r2SCAN+rVV10//rev-vdW-DF2 gives SiHCH3 adsorbed on Si-terminated t-MoSi2(112) (remark: the same calculation in rev-vdW-DF2 missed its lab check) an E_f [CH4(g)/SiH4(g)/H2(g) reference] of -0.47 eV.
optB88-vdW//rev-vdW-DF2 predicts that atomic Ru adsorbed on Ru(10-15) (remark: the same calculation in rev-vdW-DF2 missed its lab check) has an E_f vs. bulk Ru of 0.39 eV.
RPBE//rev-vdW-DF2 gives BC adsorbed on Ru/Si-terminated CsCl-type RuSi(110) (remark: the same calculation in rev-vdW-DF2 missed its lab check; the surface itself rearranges) an E_f [BH3(g)/CH4(g)/H2(g) reference] of 2.04 eV.
optB88-vdW//rev-vdW-DF2 predicts that TiCpCl adsorbed on Si-terminated C54-TiSi2(111) precovered with 8.8 Si per nm² (1.36 nm² cell) (remark: the same calculation in rev-vdW-DF2 missed its lab check on clean surfaces) has a formation energy relative to Ti(s), CH4(g), HCl(g) and H2(g) of 2.02 eV and a change in adsorption energy relative to the clean surface (positive = weaker binding) of -0.11 eV.